We ran r²SCAN on r²SCAN+rVV10 geometries on an I atom (bonded to In of the surface) of reacted SiH2I2 (split into H2ISi (on As) and I (on In)) on clean In0.5Ga0.5As(110) surface (surface coverage 0.69 nm⁻²) (remark: the alloy is an ordered stand-in; other products may be lower) and found that its Bader effective charge of iodine in the ground state is -0.49 e, its net Bader charge of the core-ionized iodine atom, core-hole charge included is 0.12 e and its core-hole-induced increase in the adsorbate's Bader electron count (overestimates CT) is 0.34.
When Mg replacing Al neighboring Ga replacing Al in alpha-aluminum(III) oxide (space group R-3c, rhombohedral) (charge +1, spin 1, about C1 symmetry, nucleus: O with 3 Al at 1.88 to 2.06 Å and 1 Mg at 2.34 Å, with the most spin) is calculated with HSE06, the ¹⁷O hyperfine coupling (A_xx + A_yy + A_zz)/3 is -24.7 MHz, the anisotropic part b of the ¹⁷O hyperfine interaction (A∥ = a_iso + 2b) is -57.1 MHz, the ¹⁷O nuclear quadrupole coupling e²Qq/h is -12.4 MHz, the asymmetry parameter of the electric-field-gradient (EFG) tensor is 0.21, the spin-up minus spin-down electron count in the atom's Voronoi cell is 0.733 electrons and the l = 0 projected spin population in the atom's PAW sphere is 0.012 electrons.
When Rh(CH2CHCH2)(CO)2 adsorbed on Rh(111) precovered with 9.9 H per nm² (1.01 nm² cell) is calculated with optB88-vdW//rev-vdW-DF2 (remark: the same calculation in rev-vdW-DF2 missed its lab check on clean surfaces), the E_ads (negative if bound) is -3.04 eV and the change in adsorption energy relative to the clean surface (positive = weaker binding) is 0.22 eV.
We ran B3LYP-D4/C-PCM on the fourth intermediate in the aqueous cleavage of the Ge-O bond of Ge(OH)F2-OSiH3 (a cluster model of SiGe's oxide) by H3PO4 (3 further explicit waters, etchant at 1 mol/L, associative path; at this point: adduct) and found that its internuclear distance of the scissile Ge–O bond to the leaving group is 2.075 Å.
When an ordered monolayer of the carboxylic acid C8H8O2 (R-COOH → RCOO* + ½ H2, R = benzyl) on bare Co(0001) (4.76 molecules per nm², 2 per cell) is calculated with optB88-vdW on rev-vdW-DF2 geometries (remark: not checked against measurements), the average reaction energy per adsorbate (uncoated surface and gas as reference, negative = favourable) is -1.66 eV.
When N on O's site in HfO2 (space group Pca21) (on the O site with 4 Hf neighbours at a mean 2.18 Å, net spin 0 μB at charge +7 and 1 μB at charge +6) is calculated with DD-r²SCAN (remark: it has rearranged away from the named sites; one charge is never the lowest (negative U); an unsure charge correction; a lower structure may be missing), the ΔQ (+7/+6) is 7.58 amu^½ Å and the maximum atomic displacement between charge states +7 and +6 is 0.81 Å.
When a Zn atom (bonded to 2 O at 1.93 to 1.96 Å, 1 Zn at 2.57 Å and 1 Al at 2.64 Å; 1.7 Å from the defect's centre; 0.7 Å into the amorphous In3GaZn2O8 from the interface) at an O vacancy (charge 0; 0.4 Å into the amorphous Al2O3 from the interface) in a stack of bilayer of a-Al2O3 on top of a-In3GaZn2O8 is calculated with r²SCAN ΔSCF on HSE06 geometries (remark: atoms' shifts narrowly missed their lab check; one small model of the interface), the ΔE_B(Zn 2p) referenced to the average line position inside the a-In3GaZn2O8 layer without the defect is 0.80 eV.
We ran rev-vdW-DF2 on the reaction Ru(acac)3* → Ru(acac)2* + acac* on Ru(10-15) predosed with 1.2 acac per nm² (1.69 nm² cell, acac: acetylacetonate) (remark: this method missed its lab check on clean surfaces' barriers; the barrier may be far too high, as the path may not begin at the reactant's lowest pose) and found that its forward activation barrier from the adsorbed reactant is 0.61 eV, its transition-state energy referenced to the vapor-phase reactant is -3.97 eV and its transition-state energy relative to that on the clean surface, both referenced to the gas phase is 0.99 eV.
We ran HSE06 on r²SCAN geometries on an O atom (bonded to 4 In; 2.90 Å from the defect) at an O vacancy holding one H (charge +1; as H on metal; the missing O was bonded to 3 In; nearest metals In at 2.0 Å, In at 2.3 Å, In at 3.4 Å, In at 3.6 Å and In at 3.8 Å) in amorphous In-Zn oxide (In:Zn = 2:1) (remark: such values missed their lab check; a learned potential made the glass) and found that its nuclear quadrupole coupling constant C_Q of ¹⁷O is 3.14 MHz.
We ran binary-encounter-Bethe (BEB) theory on G0W0 levels//ωB97X-D3(BJ) on gaseous Ge(SH) (name: (sulfanyl)germanium) (remark: not checked against measurements) and found that its total electron-impact ionization cross section at 8 eV is 0.121 Å², its total electron-impact ionization cross section at 10 eV is 0.573 Å², its total electron-impact ionization cross section at 12 eV is 1.53 Å², its total electron-impact ionization cross section at 15 eV is 3.03 Å², its total electron-impact ionization cross section at 20 eV is 5.19 Å² and its total electron-impact ionization cross section at 30 eV is 7.58 Å².
We ran r²SCAN ΔSCF on a random atom in amorphous In-Ga-Zn-O (In:Ga:Zn = 2:1:1) (no defects introduced) (remark: not checked against measurements; a learned potential made the glass) and found that its average O 1s chemical shift from the mean oxygen binding energy in the defect-free film (64 sites) is 0.00 eV, its lowest O 1s core-level shift among 64 sites, relative to the mean O 1s binding energy of the defect-free film is -0.74 eV, its O 1s core-level binding energy shift relative to the O average in the defect-free film (maximum over 64 sites) is 1.00 eV and its 1σ of the O 1s CLS (N = 64 sites) is 0.37 eV.
We ran r2SCAN on α-Ga2O3 (R-3c) with Ge on 1.56% of the Ga sites (6.5×10²⁰ cm⁻³) (periodic array of neutral dopants, at the undoped r2SCAN lattice, no spin-orbit coupling) (remark: not checked against measurements) and found that its band velocity at the Fermi surface normalized to the undoped band's (corrected for the dopant array's band folding) is 1, its unfolded spectral weight at the Fermi wave vector k_F is 97 %, its Ge band character at E_F is 2.6 % and its pre-doping band weight on the replaced atom at E_F is 0.8 %.
When gaseous ZnC11H23NO in the saturated vapor over solid Zn2(C9H18NO)2(Et)2 (C9H18NO has SMILES CC1(C)CCCC(C)(C)N1[O-]) (P-1 molecular solid, Z(prim) = 1, ordered approximant of a disordered structure) is calculated with r²SCAN-D4//rev-vdW-DF2 (remark: the same calculation in rev-vdW-DF2 missed its lab check on differences between like compounds; melting and decomposition are ignored; this method overstates metal-organics' vapor pressures, on average over tenfold), the mole fraction in the saturated vapor at a total pressure of 1 Torr is 0.0057.
When the etch step (*Ge)(*GeH)GeF2 + HF(g) + H2O(g) → (*GeH)GeF3 + *GeH + H2O(g) (HF breaking the Ge-Ge back bond, with H2O as the proton's relay; once the site has reacted with 1 HF) on H-covered Ge(110) with one adatom bound to each topmost Ge (1.36 nm² supercell) is calculated with RPBE//r²SCAN+rVV10 (remark: not checked against measurements; a better way to the gas may need less; other bonds change too), the energy required to desorb the volatile reaction product is 0.06 eV.
When an additional tin atom in an amorphous SiBCN matrix containing 8% hydrogen (q = 0 e, averaged over the simulation cells) is calculated with HSE06 on r²SCAN geometries (remark: not checked against measurements; the glass is a bond-switching model; the guest binds to a flaw of the glass in some cells; the glass settles at the lowest site, which raises the barrier; a lower path may be missing), the migration barrier over 10 Å from the lowest-energy site is 1.86 eV.
We ran rev-vdW-DF2 on CH2NH adsorbed on Al/Cu-terminated η2-CuAl(001) (axes b < c < a) and found that its closest C(ads)–Al(surf) contact is 2.06 Å, its closest N(ads)–Al(surf) contact is 1.99 Å, its d(C–H) in the adsorbate is 1.10 Å, its d(C–N) in the adsorbate is 1.51 Å and its d(N–H) in the adsorbate is 1.03 Å.
We ran DD-r²SCAN + one-dimensional multiphonon theory with HSE06 coupling on Cl on C's site next to interstitial H in 4H-SiC (space group P63mc) (on the hexagonal site of C, net spin 1 μB at charge +1 and 0 μB at charge 0, in a metastable form at charge +1) (remark: near or past the s-wave limit, so it only shows fast capture; depends on where the coupling is taken; such values missed their lab check badly, and real capture can be far faster) and found that its σ_n (direct multiphonon, 300 K, q = +1) is 4.3e-14 cm².
We ran r²SCAN+rVV10 on a WSSe homobilayer with atomic sequence S-W-Se-Se-W-S from the bottom, on the sliding pathway from AbA BcB to AbA CaC (compressive normal stress of 2 GPa across the layers, letters run bottom to top, capital letters denote anions) (remark: this method missed its lab check) and found that its shear DW width (FK model) is 3.49 nm.
When the second TS in the aqueous Si-O bond-breaking reaction between HF and the Si(OSiH3)2(OH)-OH cluster model of SiO2 (3 further explicit waters, etchant at 1 mol/L, associative path; at this point: 3 H transfers) is calculated with B3LYP-D4/C-PCM, the internuclear distance of the scissile Si–O bond to the leaving group is 1.698 Å and the magnitude of the unstable-mode frequency is 502 cm^-1.
We ran binary-encounter-Bethe (BEB) theory on G0W0 levels//ωB97X-D3(BJ) on gaseous TaOF (name: fluorooxotantalum) (remark: not checked against measurements; spin-contaminated) and found that its total electron-impact ionization cross section at 10 eV is 0.425 Å², its total electron-impact ionization cross section at 12 eV is 0.904 Å², its total electron-impact ionization cross section at 15 eV is 1.79 Å², its total electron-impact ionization cross section at 20 eV is 3.39 Å², its total electron-impact ionization cross section at 30 eV is 5.49 Å² and its total electron-impact ionization cross section at 50 eV is 7.18 Å².
When In replacing Ti in RuTi (space group Pm-3m, cubic) is calculated with RPBE on r²SCAN geometries (remark: not checked against measurements), the solution energy of In relative to bulk In and bulk Ti is 1.38 eV.
When gaseous TiCl4(py) (name: tetrachloro(pyridine)titanium) is calculated with ωB97X-D3(BJ), the r(Ti-Cl) (center to ligand) is 2.193 Å, the titanium–nitrogen distance is 2.332 Å, the smallest angle subtended at titanium by two bonded chlorine atoms is 96 degrees, the widest Cl–Ti–Cl angle is 120 degrees, the smallest chlorine–titanium–nitrogen angle is 83 degrees and the maximum Cl–Ti–N valence angle is 178 degrees.
We ran HSE06 on r²SCAN geometries on an In atom (bonded to 6 O; 3.72 Å from the defect) at interstitial H (charge -1; as a hydroxyl; nearest metals Ga at 2.5 Å, Ga at 2.6 Å, In at 2.9 Å, In at 3.1 Å and Ga at 3.3 Å) in a-In-Ga-O (cation ratio In:Ga = 1:2) (remark: such values missed their lab check, which had only other elements; a learned potential made the glass; it may ionize in a larger cell; metals trap two of the electrons, and in HSE06 such forms are almost never as stable as charge +1) and found that its QCC C_Q for In-115 is 144 MHz.
We ran r²SCAN with semicore states on an O atom (bonded to 2 Ga and 1 Zn at 1.81 to 1.89 Å) in a-Ga-Zn-O (cation ratio Ga:Zn = 1:1) (quenched sample no. 8, free of defects) (remark: such values missed their lab check; a learned potential made the glass) and found that its nuclear quadrupole coupling constant C_Q of ¹⁷O is 5.45 MHz.